First-principles data

Mg4HgCd2ZnSb16 (P1) / Boltzmann equation in r2SCAN+rVV10 / share of the lattice thermal conductivity that is tunnelling between modes at 300 K by the Boltzmann equation in r2SCAN 4.03 % / ratio of the best direction's lattice thermal conductivity to the worst's at 300 K by the Boltzmann equation in r2SCAN 1.53 / lattice thermal conductivity in its worst direction at 300 K by the Boltzmann equation in r2SCAN 1.78 W/(m K) / mean width of the phonons, as a share of their frequency, at 300 K by the Boltzmann equation in r2SCAN 1.47 % / mean lattice thermal conductivity at 300 K by the Boltzmann equation in r2SCAN 2.11 W/(m K)
Lu4HfGe2O12 (Cm, no. 8) / Boltzmann equation in r2SCAN / share of the lattice thermal conductivity that is tunnelling between modes at 300 K by the Boltzmann equation in r2SCAN 3.79 % / ratio of the best direction's lattice thermal conductivity to the worst's at 300 K by the Boltzmann equation in r2SCAN 1.22 / lattice thermal conductivity in its worst direction at 300 K by the Boltzmann equation in r2SCAN 10.71 W/(m K) / mean width of the phonons, as a share of their frequency, at 300 K by the Boltzmann equation in r2SCAN 1.28 % / mean lattice thermal conductivity in r2SCAN at 300 K 11.7 W/(m K)
Ca6HfO8 (Fm-3m, no. 225) / Boltzmann equation in r2SCAN / share of the lattice thermal conductivity that is tunnelling between modes at 300 K by the Boltzmann equation in r2SCAN 4.75 % / ratio of the best direction's lattice thermal conductivity to the worst's at 300 K by the Boltzmann equation in r2SCAN 1.00 / lattice thermal conductivity in its worst direction at 300 K by the Boltzmann equation in r2SCAN 7.53 W/(m K) / mean width of the phonons, as a share of their frequency, at 300 K by the Boltzmann equation in r2SCAN 1.77 % / mean lattice thermal conductivity at 300 K by the Boltzmann equation in r2SCAN 7.53 W/(m K)
GaAlTeO6 (Cmmm, no. 65) / Boltzmann equation in r2SCAN / share of the lattice thermal conductivity that is tunnelling between modes at 300 K by the Boltzmann equation in r2SCAN 1.65 % / ratio of the best direction's lattice thermal conductivity to the worst's at 300 K by the Boltzmann equation in r2SCAN 1.16 / lattice thermal conductivity in its worst direction at 300 K by the Boltzmann equation in r2SCAN 23.19 W/(m K) / mean width of the phonons, as a share of their frequency, at 300 K by the Boltzmann equation in r2SCAN 0.84 % / mean lattice thermal conductivity in r2SCAN at 300 K 25.2 W/(m K)
SrZnO2 (strontium zinc oxide) (Pnma, no. 62) / Boltzmann equation in r2SCAN / share of the lattice thermal conductivity that is tunnelling between modes at 300 K by the Boltzmann equation in r2SCAN 6.30 % / ratio of the best direction's lattice thermal conductivity to the worst's at 300 K by the Boltzmann equation in r2SCAN 1.66 / lattice thermal conductivity in r2SCAN at 300 K in the worst direction 3.90 W/(m K) / mean width of the phonons, as a share of their frequency, at 300 K by the Boltzmann equation in r2SCAN 2.70 % / mean lattice thermal conductivity at 300 K by the Boltzmann equation in r2SCAN 5.22 W/(m K)
InGa3S4 (P63/mmc, no. 194) / Boltzmann equation in r2SCAN+rVV10 / share of the lattice thermal conductivity that is tunnelling between modes at 300 K by the Boltzmann equation in r2SCAN 1.00 % / ratio of the lattice thermal conductivity in r2SCAN with dispersion forces at 300 K in the best direction to that in the worst 8.9 / lattice thermal conductivity in r2SCAN with dispersion forces at 300 K in the worst direction 1.65 W/(m K) / mean width of the phonons, as a share of their frequency, in r2SCAN with dispersion forces at 300 K 0.7 % / mean lattice thermal conductivity at 300 K by the Boltzmann equation in r2SCAN 10.34 W/(m K)
GaRuO4 (P21/c, no. 14) / Boltzmann equation in r2SCAN / share of the lattice thermal conductivity that is tunnelling between modes at 300 K by the Boltzmann equation in r2SCAN 2.55 % / mean width of the phonons, as a share of their frequency, at 300 K by the Boltzmann equation in r2SCAN 1.63 %
MgGa2SiAs4 (I-42m) / Boltzmann equation in r2SCAN / share of the lattice thermal conductivity that is tunnelling between modes at 300 K by the Boltzmann equation in r2SCAN 0.00 % / ratio of the lattice thermal conductivity in r2SCAN at 300 K in the best direction to that in the worst 1 / lattice thermal conductivity in r2SCAN at 300 K in the worst direction 20.71 W/(m K) / mean width of the phonons, as a share of their frequency, in r2SCAN at 300 K 0.5 % / mean lattice thermal conductivity at 300 K by the Boltzmann equation in r2SCAN 21.20 W/(m K)
Be2GeO4 (Pnma, no. 62) / Boltzmann equation in r2SCAN / share of the lattice thermal conductivity that is tunnelling between modes at 300 K by the Boltzmann equation in r2SCAN 0.74 % / ratio of the best direction's lattice thermal conductivity to the worst's at 300 K by the Boltzmann equation in r2SCAN 1.47 / lattice thermal conductivity in its worst direction at 300 K by the Boltzmann equation in r2SCAN 35.73 W/(m K) / mean width of the phonons, as a share of their frequency, at 300 K by the Boltzmann equation in r2SCAN 0.47 % / mean lattice thermal conductivity at 300 K by the Boltzmann equation in r2SCAN 43.73 W/(m K)
Ag2BeSiS4 (I-4, no. 82) / Boltzmann equation in r2SCAN / share of the lattice thermal conductivity that is tunnelling between modes at 300 K by the Boltzmann equation in r2SCAN 13.84 % / ratio of the lattice thermal conductivity in r2SCAN at 300 K in the best direction to that in the worst 1.2 / lattice thermal conductivity in r2SCAN at 300 K in the worst direction 1.20 W/(m K) / mean width of the phonons, as a share of their frequency, in r2SCAN at 300 K 3.6 % / mean lattice thermal conductivity at 300 K by the Boltzmann equation in r2SCAN 1.39 W/(m K)
MnAlSi (I4mm) / Boltzmann equation in r2SCAN / share of the lattice thermal conductivity that is tunnelling between modes at 300 K by the Boltzmann equation in r2SCAN 0.00 % / ratio of the best direction's lattice thermal conductivity to the worst's at 300 K by the Boltzmann equation in r2SCAN 1.16 / lattice thermal conductivity in its worst direction at 300 K by the Boltzmann equation in r2SCAN 32.17 W/(m K) / mean width of the phonons, as a share of their frequency, at 300 K by the Boltzmann equation in r2SCAN 0.50 % / mean lattice thermal conductivity at 300 K by the Boltzmann equation in r2SCAN 35.64 W/(m K) / mean lattice thermal conductivity in r2SCAN at 300 K in grains of 20 nm 14.2 W/(m K)
chalcopyrite BeGeP2 / Boltzmann equation in r2SCAN / share of the lattice thermal conductivity that is tunnelling between modes at 300 K by the Boltzmann equation in r2SCAN 0.34 % / ratio of the best direction's lattice thermal conductivity to the worst's at 300 K by the Boltzmann equation in r2SCAN 1.05 / lattice thermal conductivity in its worst direction at 300 K by the Boltzmann equation in r2SCAN 66.40 W/(m K) / mean width of the phonons, as a share of their frequency, at 300 K by the Boltzmann equation in r2SCAN 0.21 % / mean lattice thermal conductivity in r2SCAN at 300 K 68.0 W/(m K)
Ba2ZnN2 (I4/mmm, no. 139) / Boltzmann equation in r2SCAN / share of the lattice thermal conductivity that is tunnelling between modes at 300 K by the Boltzmann equation in r2SCAN 6.48 % / ratio of the best direction's lattice thermal conductivity to the worst's at 300 K by the Boltzmann equation in r2SCAN 1.23 / lattice thermal conductivity in its worst direction at 300 K by the Boltzmann equation in r2SCAN 2.65 W/(m K) / mean width of the phonons, as a share of their frequency, at 300 K by the Boltzmann equation in r2SCAN 4.32 % / mean lattice thermal conductivity at 300 K by the Boltzmann equation in r2SCAN 2.86 W/(m K)
HfSnO4 (P21212) / Boltzmann equation in r2SCAN / share of the lattice thermal conductivity that is tunnelling between modes at 300 K by the Boltzmann equation in r2SCAN 2.05 % / ratio of the best direction's lattice thermal conductivity to the worst's at 300 K by the Boltzmann equation in r2SCAN 1.65 / lattice thermal conductivity in r2SCAN at 300 K in the worst direction 9.00 W/(m K) / mean width of the phonons, as a share of their frequency, at 300 K by the Boltzmann equation in r2SCAN 1.13 % / mean lattice thermal conductivity at 300 K by the Boltzmann equation in r2SCAN 12.69 W/(m K)
MgBe2Se3 (Cc, no. 9) / Boltzmann equation in r2SCAN / share of the lattice thermal conductivity that is tunnelling between modes at 300 K by the Boltzmann equation in r2SCAN 0.98 % / ratio of the best direction's lattice thermal conductivity to the worst's at 300 K by the Boltzmann equation in r2SCAN 1.06 / lattice thermal conductivity in its worst direction at 300 K by the Boltzmann equation in r2SCAN 18.99 W/(m K) / mean width of the phonons, as a share of their frequency, at 300 K by the Boltzmann equation in r2SCAN 0.60 % / mean lattice thermal conductivity in r2SCAN at 300 K 19.4 W/(m K)
Tl2Ba2Mg11Sb2F34 (P-1) / Boltzmann equation in r2SCAN / share of the lattice thermal conductivity that is tunnelling between modes at 300 K by the Boltzmann equation in r2SCAN 59.00 % / ratio of the best direction's lattice thermal conductivity to the worst's at 300 K by the Boltzmann equation in r2SCAN 1.20 / lattice thermal conductivity in its worst direction at 300 K by the Boltzmann equation in r2SCAN 1.10 W/(m K) / mean width of the phonons, as a share of their frequency, in r2SCAN at 300 K 4.5 % / mean lattice thermal conductivity at 300 K by the Boltzmann equation in r2SCAN 1.22 W/(m K)